First-principles data

Sb-121 Moessbauer spectrometry of HfSbTa [I4/mmm] was studied in DFT (r2SCAN), where its Sb Mössbauer isomer shift with respect to InSb equals 2.83 mm/s, its Sb quadrupole coupling constant equals 0.30 mm/s, its antimony electric field gradient (V_zz) equals -0.68 ×10²¹ V/m² and its quadrupole asymmetry parameter for antimony equals 0.00.